{"compound": "gamma-Sr2GeSe4", "method": "r²SCAN+rVV10", "energy release (−ΔE) on reactive uptake of O2 [eV per molecule]": 5.17, "first-step gravimetric O2 capacity [%]": 1.4}
{"compound": "CdCN2", "space_group": "R-3m", "system": "species: O2, start: crystal", "method": "DFT-r2SCAN", "energy release (−ΔE) on reactive uptake of O2 [eV per molecule]": 4.97, "first-step gravimetric O2 capacity [%]": 31.5}
{"compound": "KAs2Te", "space_group": "Pnma", "method": "r²SCAN+rVV10", "remark": "the crystal is unstable", "energy release (−ΔE) on reactive uptake of O2 [eV per molecule]": 5.06}
{"compound": "Ir2Te3", "space_group": "Pbcn", "method": "r²SCAN+rVV10", "remark": "the crystal is unstable", "energy release (−ΔE) on reactive uptake of O2 [eV per molecule]": 3.40}
{"compound": "Sr4MnO5", "space_group": "Pmmm", "system": "species: O2", "method": "DFT-r2SCAN", "energy release (−ΔE) on reactive uptake of O2 [eV per molecule]": 7.99, "first-step gravimetric O2 capacity [%]": 1.6}
{"compound": "K4Ra2SnAs4", "space_group": "Cc", "method": "r²SCAN+rVV10", "energy release (−ΔE) on reactive uptake of O2 [eV per molecule]": 6.91, "first-step gravimetric O2 capacity [%]": 6.2}
{"compound": "TlLaTe4", "space_group": "P4/nbm", "method": "r²SCAN+rVV10", "remark": "the crystal is unstable", "energy release (−ΔE) on reactive uptake of O2 [eV per molecule]": 7.64}
{"compound": "TcAsP3", "space_group": "P-1", "method": "DFT-r2SCAN", "energy release (−ΔE) on reactive uptake of O2 [eV per molecule]": 5.64}
{"compound": "RbGa3S5", "space_group": "P21", "method": "DFT-r2SCAN", "remark": "the crystal is unstable", "energy release (−ΔE) on reactive uptake of O2 [eV per molecule]": 4.25}
{"compound": "Rb2CuSbSe4", "space_group": "P21/m", "method": "DFT-r2SCAN", "remark": "the crystal is unstable", "energy release (−ΔE) on reactive uptake of O2 [eV per molecule]": 4.23}
{"compound": "Rb2CuTaS4", "space_group": "Fddd", "method": "r²SCAN+rVV10", "energy release (−ΔE) on reactive uptake of O2 [eV per molecule]": 5.20, "first-step gravimetric O2 capacity [%]": 6.0}
{"compound": "CsCd2Se3", "space_group": "P41212", "method": "r²SCAN+rVV10", "remark": "the crystal is unstable", "energy release (−ΔE) on reactive uptake of O2 [eV per molecule]": 3.48}
{"compound": "Rb2PdSe4", "space_group": "C2/m", "method": "r²SCAN+rVV10", "remark": "the crystal is unstable", "energy release (−ΔE) on reactive uptake of O2 [eV per molecule]": 3.46}
{"compound": "HgCdTe2", "space_group": "P-4m2", "method": "r²SCAN+rVV10", "energy release (−ΔE) on reactive uptake of O2 [eV per molecule]": 3.63, "first-step gravimetric O2 capacity [%]": 8.4}
{"compound": "Na2GeP2", "space_group": "Ibam", "method": "DFT-r2SCAN", "remark": "the crystal is unstable", "energy release (−ΔE) on reactive uptake of O2 [eV per molecule]": 8.76}
{"compound": "Tl2CuPS4", "space_group": "C2", "method": "DFT-r2SCAN", "remark": "the crystal is unstable", "energy release (−ΔE) on reactive uptake of O2 [eV per molecule]": 5.76}
{"compound": "wurtzite HgTe", "space_group": "P63mc", "method": "r²SCAN+rVV10", "energy release (−ΔE) on reactive uptake of O2 [eV per molecule]": 3.05, "first-step gravimetric O2 capacity [%]": 9.7}
{"compound": "PtAsP", "space_group": "P213", "method": "DFT-r2SCAN", "remark": "the crystal is unstable", "energy release (−ΔE) on reactive uptake of O2 [eV per molecule]": 5.10}
{"compound": "K3Au3Sb2", "space_group": "R-3m", "method": "r²SCAN+rVV10", "energy release (−ΔE) on reactive uptake of O2 [eV per molecule]": 5.47, "first-step gravimetric O2 capacity [%]": 2.2}
{"compound": "Hf2InC MAX phase", "space_group": "P63/mmc", "system": "species: O2", "method": "DFT-r2SCAN", "energy release (−ΔE) on reactive uptake of O2 [eV per molecule]": 10.46, "first-step gravimetric O2 capacity [%]": 3.3}